When Li at the Σ5 (210)/[001] symmetric tilt GB in body-centred cubic Mo (ground-state solute position, one solute per 0.89 nm² of boundary) is calculated with r2SCAN, the nearest Mo neighbour distance from the Li solute is 2.44 Å, the Bader charge of solute Li is 0.80 e and the Voronoi volume of the Li solute is 14.9 Å^3.